Calculated properties

DFT-HSE06 gives cubic Cs4Ca3InBr12 (space group Im-3m, no. 229) a calculated energy band gap of 0.77 eV.
DFT-r2SCAN predicts that hexagonal SrCu3S3 (space group P6_3/m, no. 176) has an ωp of 2.13 eV, an rms band velocity at the Fermi level of 3.34 ×10⁵ m/s, a product of resistivity and mean free path of 37.3 ×10⁻¹⁶ Ω m², a ħω_p,min of 0.68 eV, a largest principal plasma frequency of 3.57 eV and a ρλ product along the best axis of 13.5 ×10⁻¹⁶ Ω m².
DFT-r2SCAN predicts that monoclinic LaPd3Sn2 (space group C2/m, no. 12) has an ωp of 2.80 eV, an rms band velocity at the Fermi level of 3.69 ×10⁵ m/s, a product of resistivity and mean free path of 25.2 ×10⁻¹⁶ Ω m², a ħω_p,min of 2.40 eV, a largest principal plasma frequency of 3.26 eV and a ρλ product along the best axis of 19.3 ×10⁻¹⁶ Ω m².
DFT-r2SCAN gives tetragonal Ca2YAg2 (space group P4/mbm, no. 127) a mean atomic volume of 27.8 Å^3/atom.
DFT-r2SCAN predicts that Li2MgGeO4 (space group Pmn21) has an enthalpy of formation of -2.36 eV/atom.
DFT-r2SCAN gives tetragonal HfZrAuIn (space group P4mm, no. 99) an enthalpy of formation of -0.43 eV/atom.
DFT-r2SCAN gives orthorhombic GdAuZn2 (space group Cmcm, no. 63) an enthalpy of formation of -0.56 eV/atom.
r²SCAN+U gives monoclinic Mg5MnO6 (space group C2/m, no. 12) a Mn 3d orbital occupancy per atom of 5.2, a Mn 3d-band center vs. VBM (occupied states) of -2.48 eV, an O 2p orbital occupancy per atom of 5.5 and an O 2p-band center vs. VBM (occupied states) of -3.68 eV.
DFT-r2SCAN predicts that orthorhombic ScPdAg (space group Cmcm, no. 63) (remark: metallic, and in good metals electrons carry most of the heat) has a Pugh's ductility index (B/G) of 3.40, a longitudinal acoustic velocity of 4.36 km/s, a shear-wave speed cs of 2.00 km/s, an average sound velocity of 2.26 km/s, a TD of 259 K and a minimum lattice thermal conductivity of 0.69 W m⁻¹ K⁻¹.
r²SCAN+rVV10 predicts that rhombohedral Na2TiCl6 (space group R-3, no. 148) has an ab-plane hole mass of 3.2 m0 and a mh* (∥ c) of 0.77 m0.
DFT-r2SCAN predicts that tetragonal Y2MgAu3Al4 (space group P-4m2, no. 115) has a mean atomic volume of 19.8 Å^3/atom.
DFT-r2SCAN predicts that orthorhombic Mg2CoRuAs2 (space group Ibam, no. 72) has an electric field gradient Vzz at As of -8.09 ×10²¹ V/m², an asymmetry parameter η of the As EFG tensor of 0.11, a magnitude of e²qQ/h at the As site of 60.8 MHz and a frequency of the uppermost As NQR line of 30.5 MHz.
DFT-r2SCAN gives tetragonal V2CrMn (space group P4/mmm, no. 123) an ε2^inter(3 eV) of 33 and an ε2^inter(5 eV) of 11.
DFT-r2SCAN gives tetragonal Hf5VSb2 (space group I4/mcm, no. 140) an absorption cross section per unit volume of a small sphere in water from 400 to 700 nm of 13 μm²/μm³ and an absorption cross section per unit volume of a small sphere in water from 700 to 1350 nm of 4.6 μm²/μm³.
DFT-HSE06 predicts that hexagonal YSnO2N (space group P6_3cm, no. 185) has a calculated smallest valence-to-conduction band separation at the same k-point of 3.21 eV, a calculated energy gap including spin-orbit interaction of 3.17 eV and a calculated smallest direct gap including spin–orbit coupling (SOC) of 3.21 eV.
DFT-HSE06 predicts that Li8LuO6 (space group R-3) has a calculated bandgap Eg for a single spin orientation of 7.35 eV.
DFT-r2SCAN gives tetragonal CsRbHg2F8 (space group I-4, no. 82) a F 2p orbital occupancy per atom of 5.6 and a F 2p-band center vs. VBM (occupied states) of -2.38 eV.
r²SCAN+U predicts that Rb3Y3NpO8 (space group R-3m) has a Np-projected spin moment magnitude from a calculation with spin-orbit coupling of 2.47 μ_B and a net spin moment μS from a spin-orbit calculation of 2.86 μB per formula unit.
DFT-r2SCAN predicts that CdSO3-II has a mh* along [10−1] of 2.3 m0, a hole mass along an axis tilted 25° from [101] of 3.0 m0 and a m*h,b of 7.0 m0.
DFT-r2SCAN gives orthorhombic Pt3Ag (space group Cmmm, no. 65) an electronic DOS at the Fermi energy of 0.80 per eV per atom.
DFT-HSE06 gives monoclinic AgTeBr (space group P2_1/m, no. 11) a calculated energy band gap of 0.72 eV.
DFT-r2SCAN predicts that monoclinic TiTa2VC4 (space group P2/m, no. 10) has a worst-axis resistivity scaling figure of merit ρ0 × λ of 21.6 ×10⁻¹⁶ Ω m².
DFT-r2SCAN gives trigonal Cs3Hg2PdF9 (space group P-3m1, no. 164) a Pd-projected spin moment magnitude from a calculation with spin-orbit coupling of 1.34 μ_B.
r²SCAN+rVV10 predicts that hexagonal Ta2SeS3 (space group P-6m2, no. 187) has an ωp of 2.12 eV, an rms band velocity at the Fermi level of 2.73 ×10⁵ m/s, a product of resistivity and mean free path of 32.9 ×10⁻¹⁶ Ω m², a ħω_p,min of 0.89 eV, a largest principal plasma frequency of 2.52 eV and a ρλ product along the best axis of 24.0 ×10⁻¹⁶ Ω m².